AlGaAs2 (space group P4/mmm) was studied in PET-OMat-S (machine-learned potential), where its shear modulus (Hill average) equals 32.98 GPa, its Young's modulus (Hill average) equals 86.44 GPa, its energy of mixing from AlAs and GaAs in the Fm-3m structure equals 4.772 meV/atom, its Poisson's ratio (Hill average) equals 0.311, its longitudinal speed of sound in a polycrystal equals 4.731 km/s and its transverse speed of sound in a polycrystal equals 2.479 km/s. Sc3AlGa2N6 (space group C2/m) was studied in PET-OMAD-S (machine-learned potential), where its shear modulus (Hill average) equals 117.0 GPa, its Young's modulus (Hill average) equals 299.4 GPa, its highest zone-centre vibration of the computed cell equals 649.1 cm⁻¹, its energy of mixing from ScGaN2 and ScAlN2 in the R-3m structure equals 2.692 meV/atom, its Poisson's ratio (Hill average) equals 0.279 and its longitudinal speed of sound in a polycrystal equals 8.503 km/s. Within PET-OMat-S (machine-learned potential), TaNbP2 (space group Pc) is found to have a shear modulus (Hill average) of 112.4 GPa, a Young's modulus (Hill average) of 283.5 GPa, a Poisson's ratio (Hill average) of 0.261, a longitudinal speed of sound in a polycrystal of 6.322 km/s, a transverse speed of sound in a polycrystal of 3.596 km/s and an elastic Debye temperature of 472.0 K. In4AlAs5 (space group I-4m2) was studied in DFT (PBEsol), where its shear modulus (Hill average) equals 28.17 GPa, its Young's modulus (Hill average) equals 72.77 GPa, its elastic constant C11 equals 102.0 GPa, its elastic constant C12 equals 27.73 GPa, its elastic constant C13 equals 45.75 GPa and its elastic constant C33 equals 81.50 GPa. LuScSi2O7 (space group C2) was studied in MACE-MPA-0 (machine-learned potential), where its shear modulus (Hill average) equals 69.95 GPa, its Young's modulus (Hill average) equals 182.1 GPa, its Poisson's ratio (Hill average) equals 0.301, its longitudinal speed of sound in a polycrystal equals 7.176 km/s, its transverse speed of sound in a polycrystal equals 3.826 km/s and its elastic Debye temperature equals 551.9 K. CdZn4S5 (space group I-4m2) was studied in Stillinger-Weber (force field), where its shear modulus (Hill average) equals 26.16 GPa, its Young's modulus (Hill average) equals 70.32 GPa, its elastic constant C11 equals 121.0 GPa, its elastic constant C12 equals 48.97 GPa, its elastic constant C13 equals 58.03 GPa and its elastic constant C33 equals 104.0 GPa. Within PET-OMat-S (machine-learned potential), AlInB4N3P3 (space group Cm) is found to have a shear modulus (Hill average) of 93.61 GPa, a Young's modulus (Hill average) of 233.6 GPa and a highest zone-centre vibration of the computed cell of 950.5 cm⁻¹. InAlO3 (space group R32) was studied in DFT (PBE), where its shear modulus (Hill average) equals 83.65 GPa, its Young's modulus (Hill average) equals 218.3 GPa, its elastic constant C11 equals 330.0 GPa, its elastic constant C12 equals 157.5 GPa, its elastic constant C13 equals 108.2 GPa and its elastic constant C33 equals 283.3 GPa.